sapphire (alumina), fluorine replacing oxygen (F(O)), charge -1, C1 symmetry, atom: the defect's F, with 2 Al as neighbours by DFT-r2SCAN => highest single-atom vibrational wavenumber with all other atoms frozen 550 cm^-1, second-highest vibrational wavenumber from the single-atom partial Hessian (all other atoms frozen) 399 cm^-1, Einstein wavenumber along the softest principal axis (all other atoms fixed) 341 cm^-1
K atom dissolved interstitially in amorphous Ru₄₆W₂₈N₂₆, relaxed from the largest voids, mean over sites by RPBE on r²SCAN geometries (remark: the same calculation in r2SCAN missed its lab check; a learned potential made the glass; single hops understate the barrier to diffusion) => migration barrier of the lowest-energy single hop, relative to its starting site 2.99 eV, solution energy at the saddle point of the lowest-barrier hop, relative to bulk K 4.60 eV
InGaZnO₄ (amorphous, surface OH: 6.9 nm⁻²), band of the Ga-O stretch of OH bonded to Ga (the higher in wavenumber of 2 such; one mode per cell) at the reacting site before the step O-H* + O-ZnEt* → (O)2Zn* + C2H6 (earlier: ZnEt2 binds at O-H and loses Et as C2H6), 1.2 nm² cell by DFT-PBEsol (remark: one small patch, and a learned potential made the glass) => average interatomic distance in the bonds that stretch 1.784 angstrom
β-Ga₂O₃(010) covered by 2.9 terminal F and 8.7 bridging F atoms per nm², etch step *GaF3 + *O + HF(g) + H2O(g) → *GaF3-F + *O-H + H2O(g) (HF splitting its H-F bond over GaF3 and O, with H2O as the proton's relay), 1.37 nm² cell by r²SCAN+rVV10 (remark: the saddle covers only a later part of the step; the surface is metastable, as it has a lower form) => zero-point vibrational energy (ZPVE) correction to the barrier height from the adsorbed state -0.03 eV, change in zero-point energy from the separated reactants to the transition state 0.15 eV